First-principles data

With r2SCAN+rVV10, we obtain for BeCs2S4Si (C2) (remark: without LO-TO splitting) a top zone-centre optical mode of 605 cm-1.